First-principles data

[ωB97M-V/SMD//B3LYP-D4 with no outer waters] [TiF2(OH)2(H2O)2]- in aqueous media, spin doublet, distorted octahedral coordination: intrinsic atomic orbital charge on Ti = 1.36 e, mean intrinsic atomic orbital charge per F ligand = -0.66 e, mean intrinsic atomic orbital charge per water ligand = 0.10 e, mean intrinsic atomic orbital charge per hydroxide ligand = -0.62 e, intrinsic atomic orbital charge on the most positive H = 0.424 e, spin population on Ti = 0.97
[ωB97M-V/SMD//B3LYP-D4 with no outer waters] [Ti(C3H2O4)2(OH)(H2O)]- in aqueous media, octahedral, singlet, ligand bound by 4 carboxyl O; ligand, in any protonation state: malonate: intrinsic atomic orbital charge on Ti = 1.49 e, mean intrinsic atomic orbital charge per malonate ligand = -1.19 e, intrinsic atomic orbital charge on the hydroxide ligand = -0.30 e, intrinsic atomic orbital charge on the water ligand = 0.20 e, intrinsic atomic orbital charge on the most positive H = 0.443 e